Computed values

Calculations on a surface Ga atom (bonded to 3 As, and to Cl of the adsorbate; 0.4 Å below the adsorbate-free surface's top heavy atom) beside reacted SiCl4 (split into Cl3Si (on As) and Cl (on Ga)) on clean In₀.₅Ga₀.₅As(110) slab (at a coverage of 0.69/nm²) with HSE06 ΔSCF on r2SCAN+rVV10 geometries (remark: its lab check passed, but had no case like this; the alloy is an ordered stand-in; other products may be lower) yield a XPS chemical shift of Ga 2p3/2 from the substrate component of 0.15 eV.
Calculations on Mn substituting for Cu at the Σ5 (310)[001] symmetric tilt grain boundary in θ-CuAl2 (segregant areal density 2.2 nm^-2) with PBEsol + Landauer transport (remark: the same calculation in r2SCAN missed its lab check on pure metals' clean boundaries; may include another fault beside the boundary; the solute hardly binds there; the solute's site lies off the boundary plane; the functionals differ widely on the added resistance; what a magnetic solute adds depends strongly on the functional; the functionals differ on the solute's moment; may not be converged) yield a specific resistance, ↑ spin channel only of 1.27 fΩ m² and a RA_↓ of 1.92 fΩ m².
With HSE06 ΔSCF on r2SCAN+rVV10 geometries, we obtain for an F atom (bonded to Si of the surface) of reacted BF3 (split into BF2 (on N and Si) and F (on Si)) on bare β-Si3N4(0001) (coverage 0.67 per nm²) (remark: its lab check passed, but had no case like this; the surface is metastable, as it has a lower form; other products may be lower) a F 1s core ionization energy (relative to the vacuum level of the surface with no adsorbate, calibrated using one experimental peak) of 691.83 eV.
With harmonic transition-state theory on RPBE//rev-vdW-DF2, we obtain for the dissociation of adsorbed H₂O into adsorbed OH and H on I-precovered Mo(321) (6.3 I atoms per nm²) (supercell area of 1.11 nm²) a log10 k_fwd (s⁻¹) at 200 °C of 8.1, a log10 k_fwd (s⁻¹) at 300 °C of 8.8, a log10 k_fwd (s⁻¹) at 400 °C of 9.3 and a common logarithm of the rate constant of the back reaction in s⁻¹ per site, at 300 °C and unit coverages of 0.1.
Calculations on the gas-phase reaction Ca(Me-amd)2 → Ca(Me-amd) + Me-amd (Me-amd: N,N'-dimethylacetamidinato) with a collision-limit estimate on r2SCAN-D4//PBE0-D3(BJ) (remark: not checked against measurements) yield a log10 of the upper limit to the high-pressure-limit rate constant (s⁻¹) at 200 °C of -23.6, a log10 of the upper limit to the high-pressure-limit rate constant (s⁻¹) at 300 °C of -15.8 and a log10 of the upper limit to the high-pressure-limit rate constant (s⁻¹) at 400 °C of -10.4.
With rev-vdW-DF2, we obtain for the band of the C-C stretch of CH bonded to two C (mixed with the bend of CH bonded to two C and Ru; C-C stretch of CH bonded to two C and Ru; one mode per cell) at the reacting site before the step C5H5* + H* → CpH (earlier: CpH dissociates at a bond to H) on clean (0001) surface of ruthenium (1.0 nm² surface cell) (remark: such values missed their lab check in r2SCAN+rVV10) a harmonic frequency ω of 1278 cm⁻¹.
With HSE06 ΔSCF on r2SCAN+rVV10 geometries, we obtain for a Cl atom (bonded to Si, and to Hf of the surface; Cl-Si 2.37 Å, Cl-surface Hf 2.70 Å; one of 2 alike) of intact adsorbed Si2Cl6 on bare monoclinic HfO2(-111) (coverage 0.76 per nm²) (remark: its lab check passed, but had no case like this; at best metastable, as a reacted form is lower) a Cl 2p3/2 core ionization energy (relative to the vacuum level of the surface with no adsorbate, calibrated using one experimental peak) of 203.67 eV.
Calculations on an O atom (bonded to 2 Ga and 1 Zn; 3.45 Å from the defect) at an O vacancy holding two H (charge +2; as one H on metal and a hydroxyl; the missing O was bonded to 2 Ga and 1 Zn; nearest metals Zn at 1.7 Å, Ga at 1.8 Å, Ga at 3.1 Å, Ga at 3.3 Å and Ga at 3.3 Å) in a-GaZnO (Ga:Zn = 2:1) with HSE06 on r2SCAN geometries (remark: such values missed their lab check; a learned potential made the glass; includes a lasting rearrangement of the glass) yield a ¹⁷O C_Q of 5.84 MHz.
Calculations on a C atom (in C2H5; bonded to 3 H and C) of the adsorbed product of the step ZnEt2 → ZnEt* + Et* on clean InP(110) slab (at a coverage of 0.68/nm²) with HSE06 ΔSCF on r2SCAN+rVV10 geometries (remark: its lab check passed, but had no case like this; the product may have lower forms) yield a C 1s core ionization energy (relative to the vacuum level of the surface with no adsorbate, calibrated using one experimental peak) of 289.20 eV.
With r²SCAN, we obtain for missing O atom with 2 F atoms added, near the boundary of amorphous ZrO₂ on amorphous SiO₂ (z = 1.2 Å into amorphous ZrO₂, with z = 0 at interface 1) (remark: one site in one model; the defect moves or rebonds away from this site; a lower structure may be missing; not checked against measurements) a binding energy of 2 F relative to free atoms (positive = bound), with the Fermi level at the valence band maximum of amorphous ZrO₂ of 5.00 eV and a total binding energy with respect to 2 isolated F atoms (positive = stable), Fermi level at the middle of the a-ZrO₂ band gap of 8.99 eV.
With RPBE//r2SCAN+rVV10, we obtain for the reaction O-H* + MoO2Cl2 → O-MoO2Cl* + HCl (first ligand exchange) on hydroxylated anatase TiO₂(001) with 4.7 terminal OH/nm² (1.28 nm² supercell) (remark: r2SCAN+rVV10 missed its lab check on barriers; a more strongly bound state lies off this path; the path ends above the lowest product, and the step's own rise may be far lower) an overall energy barrier including desorption (largest rise from any state to a later one) of 0.64 eV.
Calculations on the W impurity in a Σ7 [1̄11](321) symmetric tilt boundary of FCC Ir (substituted for Ir, areal solute concentration 3.62 atoms/nm²) with r2SCAN + Landauer transport (remark: this method missed its lab check on pure metals' clean boundaries; the solute hardly binds there; the solute's site lies off the boundary plane; may not be converged) yield a segregation-induced change in GB specific resistance of 0.201 fΩ m², an AR of 0.956 fΩ m², a mean electron reflection probability of 65.7 % and a conductance per area from the Landauer formula of 0.6870 ×10¹⁵ S/m².
With HSE06, we obtain for a defect pair of a substitutional F impurity at the O site and a substitutional Zn impurity at the In site in bixbyite In₂O₃ (charge +1, spin 1/2, on the In site with 6 O at a mean 2.19 Å, about C1 symmetry, nucleus: In with 6 O at 2.17 to 2.22 Å, 2.22 Å from the atom with the most spin) (remark: the isotropic part lacks core polarization) a ¹¹⁵In HFC tensor principal value closest to zero of -73.2 MHz, an intermediate-magnitude principal value of the ¹¹⁵In hyperfine tensor of -74.3 MHz and a ¹¹⁵In HFC tensor principal value of greatest magnitude of -75.4 MHz.
With rev-vdW-DF2, we obtain for N(CH₃)₃ on the (001) face of Al/Cu-terminated η2-CuAl in the b < c < a setting a ΔE_ZPE upon adsorption of 0.07 eV, a net QTAIM charge on the adsorbate of -0.12 e, an adsorption-induced work function change at a coverage of one adsorbate per 1.23 nm² of -0.91 eV and a highest harmonic vibrational frequency of the adsorbate of 3025 cm⁻¹.
With G0W0@ωB97X-D3(BJ)//ωB97X-D3(BJ), we obtain for gaseous c-C4H3F5 (name: 1,1,2,2,3-pentafluorocyclobutane) (remark: not checked against measurements) a binding energy of the occupied level numbered 20 from the HOMO, degenerate sets counted once of 38.3 eV and a binding energy of the occupied level numbered 21 from the HOMO, degenerate sets counted once of 39.9 eV.
With transition-state theory on r2SCAN+rVV10, we obtain for the reaction N-H* + GaMe3 → N-GaMe2* + CH4 (first ligand exchange) on TiN(111), with a full layer of NH in the places of the next N (0.93 nm² supercell) (remark: this method missed its lab check on barriers) a log10(k/s⁻¹) from the adsorbed state at 100 °C of 0.7, a log10(k/s⁻¹) from the adsorbed state at 200 °C of 3.3, a log10(k/s⁻¹) from the adsorbed state at 300 °C of 4.9 and a log10(k/s⁻¹) from the adsorbed state at 400 °C of 6.0.
Calculations on Ga on Al's site next to a vacancy of O in α-Al2O3 [R-3c] (in its lowest form at each charge) with r²SCAN (remark: not checked against measurements) yield a relaxation volume for q = -1, EF at the VBM of 6.1 Å³ and a relaxation volume ΔV_rel of the -1 charge state, Fermi energy at the conduction band edge of -1.8 Å³.
With ωB97M-V/C-PCM//B3LYP-D4, we obtain for the aqueous cleavage of the Ge-Si bond of Ge(OH)2-Si on an edge of a ten-atom cage cut from silicon and capped with H, as on a (100) face, with Si elsewhere (a cluster model of SiGe) by HF (3 additional explicit water molecules, 1 M etchant, associative pathway, not the lowest path found) (remark: this method missed its lab check; ωB97M-V's barriers for Ge and SiGe are far above those from measured etch rates) an effective activation Gibbs energy at 25 °C (maximum rise above the lowest preceding minimum, reactants included) of 134.3 kJ mol⁻¹.
Calculations on a tantalum adatom on magnesium (0001) with r2SCAN+rVV10 (remark: this method missed its lab check on metal adatoms) yield an E_ads (vs. isolated atom, negative = bound) of -2.828 eV.
With HSE06, we obtain for interstitial O near the interface of amorphous HfO2 on amorphous Al2O3 (0.3 Å into the amorphous Al2O3 from interface 2, bonded to 2 Al + 1 Hf at charge 0, bonded to 2 Al + 1 Hf at charge -2) (remark: one site in one model; the defect moves or rebonds away from this site) a total spin magnetic moment (q = -2) of 0.00 Bohr magnetons, a distance from the O atom to its nearest bonded neighbor, Al, in the -2 charge state of 1.741 angstrom and a Q(O) from IAO analysis, charge state -2 of -0.82 e.
Calculations on the Cr interstitial in alpha-Ge (at the measured lattice, charge +1, spin 5/2, about Td symmetry, nucleus: Cr with 10 Ge at 2.57 to 2.86 Å, part of the defect and with the most spin) with HSE06 (remark: transition-metal guests' couplings missed their lab check; the orbital term is left out, and may be large) yield an isotropic component of the chromium-53 hyperfine tensor of 19.3 MHz and a chromium-53 anisotropic hyperfine coupling T (A∥ = a_iso + 2T) of 0.00 MHz.
With r2SCAN on r2SCAN+rVV10 geometries, we obtain for a Cl atom (bonded to Hf; one of 4 alike) of intact adsorbed HfCl4 on α-cristobalite SiO₂(101) surface with 4.9 NH₂ groups per nm² (at a coverage of 0.61/nm²) (remark: one of several forms of this termination; the surface is metastable, as it has a lower form) an atoms-in-molecules (AIM) charge on Cl in the ground state of -0.66 e, a Bader atomic charge q(Cl) in the core-hole final state, hole charge counted of 0.06 e, an increase in the adsorbate's Bader electron population with the core hole (an overestimate of the charge transfer) of 0.11 and a max–min spread in initial-state Cl 2p3/2 chemical shifts among like atoms of 0.41 eV.
With r2SCAN+rVV10, we obtain for the reaction Si-O + H2S → Si-SH + H-O of one molecule with one Si-O bond in Si₂N₂O with an amorphous structure (at one 1.63 Å bond picked for a low transition state and for a low product, with the attacked Si bonded to 3 O and 1 N, and the leaving O to 2 Si at an angle of 120° to the bond, in the product) (remark: a learned potential made the glass; the attacked bond doesn't fully break) an interatomic distance from the attacked Si center to the leaving-group O of 1.88 angstrom, a d(Si–S) between the attacked atom and the S from the molecule of 2.16 angstrom, an internuclear distance r from the transferred H to the S of the attacking molecule of 2.83 angstrom and a d(O_leaving–H_transferred) of 1.00 angstrom.
Calculations on a defect pair of a substitutional Au atom and the vanadium interstitial in diamond cubic Si [#227] (spin-polarized, total moment 2 μB at charge state +2 and 1 μB at charge state +1) with DD-r2SCAN (remark: may be a broken-symmetry spin state; such values missed their lab check) yield a FWHM at 0 K of the luminescence from electron capture by a centre of charge +2 of 0.10 eV.
Calculations on a Si dangling bond (backed by three Si, a model of the Pb1 centre) with added S near the interface of Si₄O₅N₂ on a Si(001) substrate (1.1 Å from interface 2 on the Si side) with r²SCAN (remark: one site in one model; the site was built around H, so may be tight; a lower structure may be missing; the passivant also bonds to other atoms; not checked against measurements) yield a binding energy of S relative to a free S atom (positive if bound), charge state +1 before and after binding of 3.24 eV, a binding energy of S relative to a free S atom (positive if bound), charge state 0 before and after binding of 2.76 eV, a binding energy of S relative to a free S atom (positive if bound), charge state -1 before and after binding of 3.04 eV, a binding energy Eb with respect to a free S atom (EF at the Si VBM, Eb > 0 if bound) of 3.09 eV, a binding energy referenced to a single S atom in vacuum (Fermi level midway between the Si VBM and CBM, positive for exothermic binding) of 2.76 eV and a binding energy relative to an isolated S atom with the Fermi level at the Si conduction band minimum (positive = bound) of 2.92 eV.
Calculations on Be diffusing by the vacancy mechanism in Pd₂Si [#189] (substitutional on the Pd site, paired with a Pd vacancy, chemical potentials limited by the elemental phases or spontaneous vacancy formation, competing compounds neglected) with RPBE on r2SCAN geometries (remark: the same calculation in r2SCAN missed its lab check; the whole cell distorts, so it may depend on the cell's size; diffusion in real samples may be far faster) yield a Q with thermal equilibrium vacancies (Pd-rich limit) of 2.21 eV and a Q with thermal equilibrium vacancies (Si-rich limit) of 1.21 eV.
With HSE06, we obtain for Zn on Zr's site in monoclinic ZrO2 [P21/c] (charge -1, spin 1/2, about C1 symmetry, nucleus: O with 3 Zr at 2.15 to 2.24 Å and 1 Zn at 2.34 Å, 2.61 Å from the atom with the most spin) (remark: this charge is never the stable one) a smallest-magnitude principal value of the ¹⁷O hyperfine tensor of -0.72 MHz, an intermediate-magnitude principal value of the ¹⁷O hyperfine tensor of -1.13 MHz, a ¹⁷O A-tensor eigenvalue of largest magnitude of -22.0 MHz and a core-polarisation term of the isotropic ¹⁷O HFCC of 5.81 MHz.
Calculations on a defect pair of a substitutional Ge impurity at the Al site and the H interstitial in w-AlN (charge 0, Cs symmetry, local vibrational mode: the 3rd highest of 3) with r²SCAN yield a harmonic frequency ω of 1372 cm⁻¹ and an ω_harm (defect H → D) of 1003 cm⁻¹.
Calculations on bulk SiGe (F-43m) in which O substitutes for 6.25% of the Ge (N_O = 1.5×10²¹ cm⁻³) (ordered alloy, periodic array of neutral dopants, at the undoped r2SCAN lattice, site symmetry mm2, no spin-orbit coupling) with TASK on r2SCAN geometries (remark: not checked against measurements; the host is distorted throughout the cell; its carriers are neither clearly free nor bound) yield a ΔE_CBM (doped minus undoped, host cores aligned) of -0.076 eV, an unfolded weight at the conduction band edge Ec of 82 % and an O contribution to the conduction band minimum of 3.2 %.
Calculations on a substitutional Ag impurity at the Si site in 4H-CSi [#186] (4H structure, defect on Si_h with net charge -1 and 2 unpaired electrons, carrier scattering not included, 1e20 defects per cm³, mean over crystal directions) with r2SCAN + T-matrix and Boltzmann transport (remark: this method missed its lab check on dopants that give free carriers; the defect's scattering is probably a little low; leaves out scattering by the defect's spin or reorientation; may not be converged in the phonon mesh; rough, as its electronic state depends on the k-points; the force constants are rough; sensitive to a small gap between the defect's levels) yield a phononic thermal conductivity kph at 200 K of 156 W/m·K, a phononic thermal conductivity kph at 400 K of 88.4 W/m·K and a phononic thermal conductivity kph at 600 K of 66.4 W/m·K.
Calculations on layered hexagonal Al₀.₆₇Sc₀.₃₃N co-doped with 2.08 cat% Zn and 2.08 cat% Ti, held flat (0 GPa, Al₃₀Sc₁₆TiZnN₄₈ quasirandom supercell, single configuration) with HSE06 on r2SCAN+rVV10 geometries (remark: not checked against measurements) yield a VBO vs. wurtzite phase, anion-site alignment of 0.99 eV and a conduction band minimum relative to that of the wurtzite phase, anion-aligned of -0.33 eV.
With r2SCAN+rVV10, we obtain for a free-standing (001) film of 6 cation layers cut from polar orthorhombic (Pca21) Hf0.5Zr0.5O2 (polar axis c, Hf and Zr in alternate planes, 1×2 cell, with 2 × (OH⁻ added on the positive face and H⁺ added on the negative face), doped with 1 Y for Hf and 1 interstitial H per 53 Å² cell, dopants in the middle layers) (remark: not checked against measurements) a mean doping-induced bond-vector change in cation layer 1 from the positive polar face of 0.14 angstrom, a mean doping-induced bond-vector change in cation layer 2 from the positive polar face of 0.15 angstrom, a mean doping-induced bond-vector change in cation layer 3 from the positive polar face of 0.13 angstrom, a mean doping-induced bond-vector change in cation layer 4 from the positive polar face of 0.06 angstrom, a mean doping-induced bond-vector change in cation layer 5 from the positive polar face of 0.02 angstrom and a mean doping-induced bond-vector change in cation layer 6 from the positive polar face of 0.01 angstrom.